{"formula": "α-quartz silica", "case": "F_i–B_Si pair, charge state -1, C1 symmetry", "xc": "RPBE at r2SCAN's lattice", "mean B–O distance (defect B to 3 O neighbours) [Å]": 1.377, "F-Si bond distance at the defect site [Å]": 1.654}